Crystal	Symmetry	System	Theory	Remark	Result	lab value
tetragonal NiSe (nickel selenide)	P4/nmm, No. 129	isolated sheet, N = 2 layers	PBE+D3(BJ)	-	cleavage energy 0.9 J/m²	-
K3P	P63/mmc	(0001) surface, 10.1 Å film	PBEsol	doubtful: it includes the strain energy of another functional's geometry	surface energy 0.2 J/m²	-
TaNbO5	Pm	Cl substituting for O (next to 2 Ta), 1 in 20	LDA	doubtful: it includes the strain energy of another functional's geometry	substitution energy 3.1 eV	-
monoclinic ScInSi₂O₇	C2, No. 5	Sn_In, sublattice concentration 1/4	PET-OMat-S+D3(BJ) (machine-learned potential)	-	substitution energy 0.9 eV	-
trigonal BaSr₂Si₆N₂O₁₂	P-3, No. 147	-	MACE-MPA-0+D3(BJ) (machine-learned potential)	-	bulk modulus 71 GPa	-
trigonal ordered K₀.₂₅Na₀.₇₅Au₂	P3m1, No. 156	-	PET-MAD-S 1.6 (machine-learned potential)	-	transverse speed of sound in a polycrystal 1.509 km/s; elastic Debye temperature 182.7 K	-
rhombohedral CoNi₃Si₄	R3, No. 146	Ge_Si (next to 1 Co, 6 Ni and 6 Si), sublattice concentration 1/16	optB88-vdW	-	density of states within about 0.4 eV of the Fermi level 0.367 states/eV per atom	-
trigonal antimony triiodide	-	isolated sheet, N = 2 layers	r2SCAN+D3(BJ)	-	mean distance to the nearest neighbour 3.012 Å; height between the outermost atoms 10.54 Å; mean spacing of the layers 6.986 Å	-
orthorhombic ordered Hf₀.₅Zr₀.₅O₂ (100)	Cmmm, No. 65	13.7 Å thin film	r2SCAN	-	ionization potential 7.7 eV	-
CaF2-type cobalt disilicide	-	neutral Co_Si, 24-atom supercell, Si-rich conditions	PBEsol	-	formation energy 2.9 eV	-
TiSi2-type titanium digermanide (100)	-	6.3 Å thin film	WC	-	density of states within about 0.2 eV of the Fermi level 0.915 states/eV per atom	-
α-titanium	-	-	LDA	-	density of states within about 0.2 eV of the Fermi level 1.058 states/eV per atom; mean Fermi velocity 2.768 10⁵ m/s	-
trigonal CaZrO₃ (calcium zirconate)	P3m1, No. 156	-	LDA	without LO-TO splitting	highest zone-center phonon frequency 630 cm⁻¹	-
antiferrodistortive strontium titanate	-	-	r2SCAN	-	formation energy -3.5 eV per atom	SrTiO3 (Pm-3m): formation enthalpy -1672.4 kJ/mol (298 K)
tetragonal Bi₂TiAlO₆	I4mm, No. 107	-	PBE	-	net magnetic moment 0.1 μB per atom	-
trigonal ordered CdSe₀.₅Te₀.₅	P3m1, No. 156	Cl_Se, sublattice concentration 1/9	LDA	doubtful	substitution energy 0.1 eV	-
rhombohedral SiC (silicon carbide)	R3m, No. 160	neutral Si_C, +2% biaxial strain in the (111) plane, 54-atom supercell	PBEsol	-	calculated widest gap near the Fermi level 0.737 eV; calculated gap between filled and empty levels 0.737 eV	undoped SiC (4H, P63mc): band gap 3.26 eV (indirect)
CsCl-type LuAu (110)	-	10.0 Å thin film	r2SCAN	-	work function 3.6 eV	-
GeSb₂Te₄ (GST124)	-	neutral Sb_Te (next to 3 Ge and 3 Sb) in a sheet, 28-atom supercell, referenced to the pure elements	PBE	-	formation energy 0.5 eV	-
rock-salt yttrium nitride (001)	-	4.9 Å thin film	MACE-MPA-0+D3(BJ) (machine-learned potential)	-	surface energy 1.3 J/m²	-
tetragonal Th₃Si₂ (101)	P4/mbm, No. 127	7.3 Å thin film	r2SCAN	-	work function 3.2 eV	-
tetragonal ordered Zn₀.₅Cd₀.₅O	P4/mmm, No. 123	-	PBE+D3(BJ)	-	density of states within about 0.4 eV of the Fermi level 0.040 states/eV per atom	-
monoclinic HfSeS	Cm, No. 8	isolated sheet, 1L	PBE+D3(BJ)	-	calculated band gap 0.8 eV	-
Ni	Fm-3m	(001) surface, 3.5 Å film	LDA	-	work function 5.2 eV	work function 5.22 eV ((001) face)